## HfN in P63/mmc
PBEsol results
remark: doubtful
mean distance to the nearest neighbour: 2.251 Å

## LiBr, free-standing 2D crystal, in-plane εxx = εyy = +1.6%
PBEsol results
mean distance to the nearest neighbour: 2.548 Å
height between the outermost atoms: 3.035 Å
shortest distance from Li to its first shell of neighbours: 2.548 Å
longest distance from Li to its first shell of neighbours: 2.592 Å

## PbZrO3 in Pm-3m, on the lattice of PbTiO3
PBEsol results
mean distance to the nearest neighbour: 2.121 Å
mean distance from the Zr site to its 6 nearest neighbours: 1.959 Å

## BN in #187, under biaxial strain of +3% in the (0001) plane, other dimensions fixed
r2SCAN+rVV10 results
mean distance to the nearest neighbour: 1.488 Å
shortest distance from N to its first shell of neighbours: 1.488 Å
longest distance from N to its first shell of neighbours: 1.488 Å

## InYO3 in #155, constrained to the YScO3 lattice
PBEsol results
mean distance to the nearest neighbour: 2.139 Å
mean distance from the In site to its 6 nearest neighbours: 2.176 Å

## B19 IrW, shear strain of +2.25% between the [001] and [010] directions
r2SCAN results
mean distance to the nearest neighbour: 2.722 Å
shortest distance from W to its first shell of neighbours: 2.722 Å
longest distance from W to its first shell of neighbours: 2.834 Å

## MnCuO2 in #2, under biaxial strain of +2.4% in the (100) plane, other dimensions fixed
PBEsol results
mean distance to the nearest neighbour: 1.872 Å
shortest distance from Cu to its first shell of neighbours: 1.855 Å
longest distance from Cu to its first shell of neighbours: 1.856 Å

## ordered Si0.5Sn0.5 in #8, under biaxial strain of +3% in the (001) plane, other dimensions fixed
PBEsol results
mean distance to the nearest neighbour: 2.696 Å
shortest distance from Si to its first shell of neighbours: 2.489 Å
longest distance from Si to its first shell of neighbours: 3.355 Å

## MnVHf in #74, +2% strain along [001], no Poisson relaxation
PBE results
mean distance to the nearest neighbour: 2.674 Å
shortest distance from Hf to its first shell of neighbours: 2.961 Å
longest distance from Hf to its first shell of neighbours: 3.116 Å

## ordered Mg0.5Cd0.5Se in #160, constrained to the MgCdS2 lattice
PBE results
mean distance to the nearest neighbour: 2.495 Å
mean distance from the Se site to its 4 nearest neighbours: 2.518 Å

## MgCdScGa3O8 in R3m, on the lattice of MgCdAlGa3O8
PBEsol results
mean distance to the nearest neighbour: 1.980 Å
mean distance from the Sc site to its 6 nearest neighbours: 2.062 Å

## fluorite-type CoSi2, shear strain of +2.25% between the [110] and [001] directions
PBE results
mean distance to the nearest neighbour: 2.310 Å
shortest distance from Si to its first shell of neighbours: 2.310 Å
longest distance from Si to its first shell of neighbours: 2.330 Å

## ScInAg2O4 in #164, under biaxial strain of +2% in the (0001) plane, other dimensions fixed
PBEsol results
mean distance to the nearest neighbour: 2.096 Å
shortest distance from Ag to its first shell of neighbours: 2.067 Å
longest distance from Ag to its first shell of neighbours: 2.084 Å

## PbFCl-type SrFCl, under biaxial strain of +2.4% in the (001) plane, other dimensions fixed
PBEsol results
mean distance to the nearest neighbour: 2.700 Å
shortest distance from F to its first shell of neighbours: 2.506 Å
longest distance from F to its first shell of neighbours: 2.506 Å

## NiLa2O4 in #69, shear strain of +2.25% between the [001] and [110] directions
r2SCAN results
mean distance to the nearest neighbour: 2.129 Å
shortest distance from La to its first shell of neighbours: 2.335 Å
longest distance from La to its first shell of neighbours: 2.805 Å

## Fe3NiB4 in Cm, +1% uniaxial strain along [100], other dimensions held
PBE results
mean distance to the nearest neighbour: 1.967 Å
shortest distance from Ni to its first shell of neighbours: 2.117 Å
longest distance from Ni to its first shell of neighbours: 2.244 Å

## ordered Ba0.5Sr0.5TiO3 in #225, under biaxial strain of +2.4% in the (110) plane, other dimensions fixed
LDA results
mean distance to the nearest neighbour: 2.138 Å
shortest distance from Ti to its first shell of neighbours: 1.976 Å
longest distance from Ti to its first shell of neighbours: 2.000 Å

## face-centered cubic Cu
PBE results
mean distance to the nearest neighbour: 2.569 Å
lattice constant a: 3.633 Å
mean distance from the Cu site to its 12 nearest neighbours: 2.569 Å
measured: a = 3.6 Å (fcc, 293 K)

## B-Ta2O5 in #15, shear strain of +2.25% between the [001] and [010] directions
r2SCAN results
mean distance to the nearest neighbour: 1.894 Å
shortest distance from Ta to its first shell of neighbours: 1.839 Å
longest distance from Ta to its first shell of neighbours: 2.196 Å

## V12AlSn3 in Pmmm, +2.25% biaxial strain in the (100) plane, other dimensions held
r2SCAN results
mean distance to the nearest neighbour: 2.496 Å
shortest distance from Al to its first shell of neighbours: 2.679 Å
longest distance from Al to its first shell of neighbours: 2.761 Å

## Sb2Te3 in #166, under biaxial strain of +3% in the (0001) plane, other dimensions fixed
PBE+D3(BJ) results
mean distance to the nearest neighbour: 3.075 Å
shortest distance from Sb to its first shell of neighbours: 3.044 Å
longest distance from Sb to its first shell of neighbours: 3.196 Å

## GeSiC in #44, under biaxial strain of +2% in the (001) plane, other dimensions fixed
PBEsol results
mean distance to the nearest neighbour: 2.070 Å
shortest distance from C to its first shell of neighbours: 1.997 Å
longest distance from C to its first shell of neighbours: 2.068 Å

## ordered W0.25Mo0.75Ru3 in #25, -3% strain along [001], no Poisson relaxation
PBEsol results
mean distance to the nearest neighbour: 2.650 Å
shortest distance from W to its first shell of neighbours: 2.659 Å
longest distance from W to its first shell of neighbours: 2.720 Å

## ordered ZnS0.6Te0.4 in #5, +3% strain along [010], no Poisson relaxation
PBEsol results
mean distance to the nearest neighbour: 2.408 Å
shortest distance from S to its first shell of neighbours: 2.354 Å
longest distance from S to its first shell of neighbours: 2.390 Å